First-principles data

When ZnIn₂Te₃Se (space group P1) is calculated with r²SCAN+rVV10, the electron effective mass at 7° from [11̄0] is 0.14 m_e, the electron effective mass at 10° from [111] is 0.15 m_e and the electron effective mass at 4° from [111̄] is 0.22 m_e. We ran r²SCAN+rVV10 on C19H15N3O3 (space group P-1) and found that its electron effective mass at 16° from [11̄0] is 4.0 m_e and its electron effective mass at 13° from [110] is 6.3 m_e. We ran DFT-r2SCAN on ScIrF₆ (space group R3̄) and found that its electron eff. mass (ab plane) is 1.6 m_e and its effective electron mass in the c direction is 1.4 m_e. When BiInO₄ (space group P2/c) is calculated with DFT-r2SCAN, the electron mass 4° off the a-axis is 0.13 m_e, the conduction-band effective mass at 4° from the normal to the (001) plane is 0.15 m_e and the conduction-band effective mass along b is 0.15 m_e. We ran DFT-r2SCAN on LiBaPO4 (space group P63) and found that its electron eff. mass (ab plane) is 0.55 m_e and its effective electron mass in the c direction is 0.68 m_e. We ran r²SCAN+U+rVV10 on CsMgNiCl₆ (space group C2) and found that its conduction-band effective mass along b is 2.1 m_e. When CsPtIO₆ (space group P312) is calculated with DFT-r2SCAN, the electron eff. mass (ab plane) is 1.4 m_e and the effective electron mass in the c direction is 5.7 m_e. We ran r²SCAN+rVV10 on C₁₁H₁₆N₂O₂S (space group P1̄) and found that its conduction-band effective mass at 9° to the b direction is 1.9 m_e and its me* at 6° from c is 8.7 m_e. When PdSe₆Br₂ (space group P1̄) is calculated with r²SCAN+rVV10, the electron effective mass at 19° from [11̄0] is 0.36 m_e, the electron effective mass at 8° from [011̄] is 3.3 m_e and the electron effective mass at 29° from [110] is 12 m_e. We ran DFT-r2SCAN on CuTcF7 (space group C2/c) and found that its conduction-band effective mass at 25° from the normal to the (001) plane is 16 m_e. We ran DFT-r2SCAN on CaAl2Si3O10·3H2O (space group Cc) and found that its me* (16° from a*) is 0.51 m_e and its electron mass transverse to that direction is 0.52 m_e. We ran DFT-r2SCAN on BaAgSF (space group P4/nmm) and found that its electron eff. mass (ab plane) is 0.41 m_e and its effective electron mass in the c direction is 0.55 m_e.